Calculated properties

harmonic transition-state theory on optB88-vdW//rev-vdW-DF2 gives the reaction MoO2Br2* + Si* → MoO2Br* + SiBr* on Si-terminated tetragonal MoSi2(112) precovered with 12.1 O per nm² (1.24 nm² cell) (remark: the same calculation in rev-vdW-DF2 missed its lab check on clean surfaces' barriers; the surface itself rearranges; the layer has a lower arrangement that the search missed; the barrier may be too high, as the path starts above the reactants' lowest state; the saddle has no imaginary mode on a rigid slab; the layer rearranges into a higher form than its reference, and a lower one may exist; may include a further rebuilding of the surface) a log10(k_rev/s⁻¹) at 300 °C, per site at unit coverages of -18.2.
harmonic transition-state theory on RPBE//rev-vdW-DF2 gives the reaction Ru(chd)(CO)3* → Ru(cyclo[CH2CHCHCHCHCH])(CO)3* + H* on Ru(0001) precovered with 7.5 CO per nm² (1.59 nm² cell, chd: 1,3-cyclohexadiene) (remark: the barrier may be too high, as the path starts above the reactants' lowest state) a log10(k_rev/s⁻¹) at 300 °C, per site at unit coverages of 0.3 and a log10 of the reactive sticking coefficient at 300 °C, neglecting site blocking by the layer of -29.6.
harmonic transition-state theory on RPBE//rev-vdW-DF2 gives I abstraction from CuI* by Al(CH3CH(CH2)CH3)2* to produce Cu* and Al(CH3CH(CH2)CH3)2I* on the Al-terminated θ-CuAl2(001) slab (remark: the surface itself rearranges; the barrier may be too low, as DFT didn't follow the whole path) a log10(k_rev/s⁻¹) at 300 °C, per site at unit coverages of 5.7.
harmonic transition-state theory on rev-vdW-DF2 gives the reaction Ta(HN(CH3)2)(N(CH3)2)3(NH2)* → Ta(N(CH3)2)3(NH2)* + HN(CH3)2* on N-terminated ε-TaN(10-11) (remark: this method missed its lab check on barriers; only an estimate, as no saddle converged; a reactant or product has no intact minimum) a log10(k_rev/s⁻¹) at 300 °C, per site at unit coverages of -11.0.
harmonic transition-state theory on RPBE//rev-vdW-DF2 predicts that the reaction Al(CH3)3Cl* → Al(CH3)3* + Cl* on Al/Sc-terminated Al3Sc(111) (remark: the path may rise further; only an estimate, as no saddle converged) has a log10(k_rev/s⁻¹) at 300 °C, per site at unit coverages of 8.4.
harmonic transition-state theory on RPBE//rev-vdW-DF2 gives loss of one H atom from adsorbed SiHF3 to the surface, forming SiF3* and H*, on Si-terminated Mo5Si3(110) (remark: the saddle is mainly another motion than the bond's breaking) a log10(k_rev/s⁻¹) at 300 °C, per site at unit coverages of 4.3 and a log₁₀ of the surface reaction probability per collision from the gas phase at 300 °C of -7.1.
harmonic transition-state theory on RPBE//rev-vdW-DF2 gives the decomposition of Ti(CH3)Cl2* into TiCl2* + CH3* on the Si-terminated (021) facet of TiSi2 in the C49 structure (cell axes a < c < b) a log10(k_rev/s⁻¹) at 300 °C, per site at unit coverages of 4.5.
harmonic transition-state theory on r2SCAN+rVV10//rev-vdW-DF2 predicts that the reaction Al(CH3)2* + TiF4* → Al(CH3)2F* + TiF3* on Al-terminated γ-TiAl(110) (remark: the same calculation in rev-vdW-DF2 missed its lab check on barriers; the energy of spin polarization is rev-vdW-DF2's; the slab's lower magnetic state isn't used) has a log10(k_rev/s⁻¹) at 300 °C, per site at unit coverages of 11.0.